Computed values

Ru (Fm-3m) was studied in r²SCAN, where its lattice parameter a equals 3.785 Å, its theoretical density equals 12.38 g/cc, its mean nearest-neighbor separation equals 2.677 Å and its minimum nearest-neighbour distance equals 2.677 Å. As measured, Ru (P63/mmc) has a density of 12370 kg/m³ (293 K).
Li substituting for Cu (site 1 of 2) in Ag3Cu4 (R3) (25% Li) was studied in r²SCAN, where its lattice parameter a equals 7.171 Å, its c-axis length equals 6.730 Å, its average nearest-neighbor distance at the 12-coordinate dopant site equals 2.723 Å and its relative variation of the volume per atom equals 1.580 %.
Within HISS, Li2MgZnN2 (R3m) is found to have a calculated maximum bandgap in the neighbourhood of the Fermi energy of 3.424 eV and a calculated energy separation between the highest filled and lowest empty states of 3.424 eV.
Neutral nitrogen on the carbon site (N_C) in C2N2NbTi3 (Cmmm, No. 65) (32-atom cell, from the pure elements) was studied in r²SCAN, where its ΔEf equals -1.4 eV.
Au2BaSbSn (I-4m2, No. 119) was studied in r2SCAN+D3(BJ)-ATM, where its electronic density of states near the Fermi level (within about 0.2 eV) equals 0.339 states/eV per atom.
B4InSb5 (Cm, No. 8) was studied in GGA-PBEsol, where its electronic density of states near the Fermi level (within about 0.4 eV) equals 0.138 states/eV per atom.
Within GGA-PBEsol, a neutral Ir-on-Y antisite in YIr2Si2 (P4/nmm) (30-atom cell) is found to have an electronic density of states near the Fermi level (within about 0.4 eV) of 0.462 states/eV per atom.
A neutral vacant carbon site (Va_C) (site 3 of 8) in C2SiTa (R3m, No. 160) (48-atom cell, from the pure elements) was studied in PET-OMat-S (machine-learned potential), where its ΔEf equals 2.3 eV.
CaCu2P2 (I4/mmm) was studied in r²SCAN, where its lattice parameter a equals 4.001 Å and its c-axis length equals 9.705 Å.
Within PBEsol+DMFT, neutral helium at an interstitial site (He_i) in Au2CrPd9 (P4/mmm, No. 123) (24-atom cell) (remark: not the ground state) is found to have a max. long-lived d moment (PM state) of 4.032 μB and a max. instantaneous d moment of 4.168 μB.
Within GGA-PBEsol, Mn substituting for Ru (14-fold site) in Ru6GeSi5 (Pmmm) (1 in 12) is found to have a ΔE_sub of 0.5 eV.
Selenium at the nitrogen position (Se_N) (site 3 of 4) in C3Hf5N4Zr2 (Cm, No. 8) (1 in 12) was studied in r2SCAN+D3(BJ), where its ΔE_sub equals 3.7 eV.
Neutral xenon at an interstitial site (Xe_i) in Ca2S6Y3 (C2/m, No. 12) (33-atom cell) was studied in r²SCAN, where its electronic density of states near the Fermi level (within about 0.4 eV) equals 0.228 states/eV per atom.
Br2CsI (R-3m, No. 166) was studied in r2SCAN+SOC (remark: doubtful: it includes the strain energy of another functional's geometry), where its ΔEf equals -1.3 eV atom⁻¹.
BGa4NP4 (Cm, No. 8) was studied in HSE06, where its minimum nearest-neighbour distance equals 1.549 Å.
Within WC, CoIn4NiSc6 (I4/mmm, No. 139) is found to have a calculated bandgap energy of 0.0 eV.
Within r2SCAN+D3(BJ), antimony at the hafnium position (Sb_Hf) in HfS4V (P-3m1, No. 164) (1 in 6) is found to have a lattice parameter a of 3.491 Å, a c-axis length of 22.85 Å, an average nearest-neighbor distance at the 6-coordinate dopant site of 2.551 Å and a relative variation of the volume per atom of 1.331 %.
Within EAM (force field), MgPd4Pt (Cmmm, No. 65) is found to have a V/N of 15 Å³/atom.
Within r2SCAN+D3(BJ)-ATM, tin at the aluminum position (Sn_Al) in AlCu2GaSe4 (I-42m, No. 121) (1 in 5) is found to have a calculated maximum bandgap in the neighbourhood of the Fermi energy of 0.319 eV and a calculated energy separation between the highest filled and lowest empty states of 0.000 eV. When undoped CuAl0.5Ga0.5Se2 (alloy) is measured, the band gap is 2.21 eV (single crystal, 10 K, from A exciton series, wavelength-modulated reflectivity).
Germanium at the copper position (Ge_Cu) in chalcopyrite AlCuS2 (1 in 10) was studied in r2SCAN+D3(BJ)-ATM, where its total magnetic moment per cell equals 0.997 μB and its maximum atom-resolved spin moment equals 0.276 μB.
Within GGA-PBEsol, the (100) Pb4S3Se surface (P2_1/m, No. 11) (7.9 Å film) is found to have a surface energy γ of 0.4 J m⁻².
Europium at the thulium position (Eu_Tm) in H3Tm (P6_3/mmc, No. 194) (1 in 6) was studied in GGA-PBEsol, where its electronic density of states near the Fermi level (within about 0.4 eV) equals 1.401 states/eV per atom, its spin polarization near EF equals -63.84 %, its total magnetic moment per cell equals 14.92 μB and its maximum atom-resolved spin moment equals 6.005 μB.
Within r2SCAN+D3(BJ), 2H-WSe2 (P63/mmc) is found to have a lattice parameter a of 3.297 Å and a c-axis length of 13.07 Å. Experiment gives it a = 3.282, c = 12.937 Å (2H).
Within optPBE-vdW, a two-dimensional structure of HfTa2Te6 (C2/m, No. 12) (2 layers) is found to have an electronic density of states near the Fermi level (within about 0.2 eV) of 0.639 states/eV per atom.